With PBEsol on HSE06 geometries, we obtain for Wᵢ in silicon (charge +1, spin 1/2, about C3v symmetry, nucleus: Si with 4 Si at 2.34 to 2.35 Å, 4.84 Å from the atom with the most spin) (remark: sensitive to the k-mesh; rough, as it's sensitive to the k-mesh; the isotropic part lacks core polarization) an isotropic part of the ²⁹Si hyperfine tensor of -21.4 MHz and an anisotropic HF interaction constant b for ²⁹Si (defined by A∥ = a + 2b) of -4.66 MHz.
Calculations on Nᵢ in 4H-silicon carbide (4H polytype, charge +2, spin 1/2, about Cs symmetry, nucleus: Si with 4 C at 1.84 to 1.90 Å, 2.65 Å from the atom with the most spin) with DD-PBE0 on HSE06 geometries (remark: the isotropic part lacks core polarization) yield an isotropic part of the ²⁹Si hyperfine tensor of -42.0 MHz and an anisotropic HF interaction constant b for ²⁹Si (defined by A∥ = a + 2b) of -13.9 MHz.
With PBEsol on HSE06 geometries, we obtain for C on N's site in Si2N2O (space group Cmc21) (charge 0, spin 1/2, about C1 symmetry, nucleus: Si with 1 O at 1.62 Å and 3 N at 1.71 to 1.73 Å, 4.42 Å from the atom with the most spin) (remark: the isotropic part lacks core polarization) an isotropic part of the ²⁹Si hyperfine tensor of -5.92 MHz and an anisotropic HF interaction constant b for ²⁹Si (defined by A∥ = a + 2b) of -0.62 MHz.
Calculations on the C(Si)–V(Si) pair in α-quartz silica (charge -3, spin 1/2, about C1 symmetry, nucleus: Si with 4 O at 1.58 to 1.65 Å, 3.59 Å from the atom with the most spin) with r2SCAN on HSE06 geometries (remark: HSE06, which gave the structure, may spread the hole too far; the isotropic part lacks core polarization) yield an isotropic part of the ²⁹Si hyperfine tensor of -21.0 MHz and an anisotropic HF interaction constant b for ²⁹Si (defined by A∥ = a + 2b) of -4.91 MHz.